r2SCAN predicts that ordered CsKTe0.5Se0.5 in Imma has an average nearest-neighbor distance around Te (CN = 9) of 3.744 angstrom.